{"compound": "C10H15ClCuN2O2S", "space_group": "P-1", "method": "r2SCAN+rVV10 shifted to the HSE06 gap", "E_onset (direct absorption, α = 1/μm) [eV]": 3.25, "calculated absorption onset relative to the band gap [eV]": 0.04, "E_onset (direct absorption, α = 10/μm) [eV]": 4.50, "α at 589 nm (direct transitions only) [per μm]": 0.00, "ideal PCE at 0.5 μm absorber thickness (direct transitions only) [%]": 0.3}
{"compound": "PbK6F8", "space_group": "R-3", "method": "r2SCAN shifted to the HSE06 gap + spin-orbit coupling", "E_onset (direct absorption, α = 1/μm) [eV]": 5.84, "calculated absorption onset relative to the band gap [eV]": 0.02, "E_onset (direct absorption, α = 10/μm) [eV]": 5.84, "α at 589 nm (direct transitions only) [per μm]": 0.00, "ideal PCE at 0.5 μm absorber thickness (direct transitions only) [%]": 0.0}
{"compound": "TiFeMgO4", "space_group": "P4_1", "method": "r2SCAN+U shifted to the HSE06 gap", "E_onset (direct absorption, α = 1/μm) [eV]": 2.98, "calculated absorption onset relative to the band gap [eV]": 0.34, "E_onset (direct absorption, α = 10/μm) [eV]": 4.13, "α at 589 nm (direct transitions only) [per μm]": 0.00, "ideal PCE at 0.5 μm absorber thickness (direct transitions only) [%]": 4.4}
{"compound": "C12H6F2N2O2", "space_group": "P-1", "method": "r2SCAN+rVV10 shifted to the HSE06 gap", "E_onset (direct absorption, α = 1/μm) [eV]": 3.90, "calculated absorption onset relative to the band gap [eV]": 0.12, "E_onset (direct absorption, α = 10/μm) [eV]": 3.91, "α at 589 nm (direct transitions only) [per μm]": 0.00, "ideal PCE at 0.5 μm absorber thickness (direct transitions only) [%]": 0.1}
{"compound": "CH3O7PrS", "space_group": "P4_3", "method": "r2SCAN+rVV10 shifted to the HSE06 gap", "remark": "4f levels left out", "E_onset (direct absorption, α = 1/μm) [eV]": 6.66, "calculated absorption onset relative to the band gap [eV]": 0.22, "E_onset (direct absorption, α = 10/μm) [eV]": 7.47, "α at 589 nm (direct transitions only) [per μm]": 0.00, "ideal PCE at 0.5 μm absorber thickness (direct transitions only) [%]": 0.0}
{"compound": "SnZnBaF6", "space_group": "P3", "method": "r2SCAN shifted to the HSE06 gap", "E_onset (direct absorption, α = 1/μm) [eV]": 5.76, "calculated absorption onset relative to the band gap [eV]": 0.32, "E_onset (direct absorption, α = 10/μm) [eV]": 5.79, "α at 589 nm (direct transitions only) [per μm]": 0.00, "ideal PCE at 0.5 μm absorber thickness (direct transitions only) [%]": 0.0}
{"compound": "Sr2NaCsCl6", "space_group": "R3", "method": "r2SCAN+rVV10 shifted to the HSE06 gap", "E_onset (direct absorption, α = 1/μm) [eV]": 6.58, "calculated absorption onset relative to the band gap [eV]": 0.13, "E_onset (direct absorption, α = 10/μm) [eV]": 7.57, "α at 589 nm (direct transitions only) [per μm]": 0.00, "ideal PCE at 0.5 μm absorber thickness (direct transitions only) [%]": 0.0}
{"compound": "Y7LaO12", "space_group": "C2/c", "method": "r2SCAN shifted to the HSE06 gap", "E_onset (direct absorption, α = 1/μm) [eV]": 5.65, "calculated absorption onset relative to the band gap [eV]": 0.08, "E_onset (direct absorption, α = 10/μm) [eV]": 6.32, "α at 589 nm (direct transitions only) [per μm]": 0.00, "ideal PCE at 0.5 μm absorber thickness (direct transitions only) [%]": 0.0}
{"compound": "ThIBr3", "space_group": "C2/m", "method": "r2SCAN+rVV10 shifted to the HSE06 gap", "E_onset (direct absorption, α = 1/μm) [eV]": 4.15, "calculated absorption onset relative to the band gap [eV]": 0.26, "E_onset (direct absorption, α = 10/μm) [eV]": 4.45, "α at 589 nm (direct transitions only) [per μm]": 0.00, "ideal PCE at 0.5 μm absorber thickness (direct transitions only) [%]": 0.0}
{"compound": "TlHP2O6", "space_group": "P-1", "method": "r2SCAN shifted to the HSE06 gap", "E_onset (direct absorption, α = 1/μm) [eV]": 5.90, "calculated absorption onset relative to the band gap [eV]": 0.32, "E_onset (direct absorption, α = 10/μm) [eV]": 6.24, "α at 589 nm (direct transitions only) [per μm]": 0.00, "ideal PCE at 0.5 μm absorber thickness (direct transitions only) [%]": 0.0}
{"compound": "Mn2K3Br3Cl4", "space_group": "Immm", "method": "r2SCAN+U+rVV10 shifted to the HSE06 gap", "E_onset (direct absorption, α = 1/μm) [eV]": 5.13, "calculated absorption onset relative to the band gap [eV]": 0.20, "E_onset (direct absorption, α = 10/μm) [eV]": 5.31, "α at 589 nm (direct transitions only) [per μm]": 0.00, "ideal PCE at 0.5 μm absorber thickness (direct transitions only) [%]": 0.0}
{"compound": "RbNpAs2O8", "space_group": "R-3", "method": "r2SCAN shifted to the HSE06 gap", "E_onset (direct absorption, α = 1/μm) [eV]": 3.30, "calculated absorption onset relative to the band gap [eV]": 0.03, "E_onset (direct absorption, α = 10/μm) [eV]": 4.49, "α at 589 nm (direct transitions only) [per μm]": 0.00, "ideal PCE at 0.5 μm absorber thickness (direct transitions only) [%]": 1.2}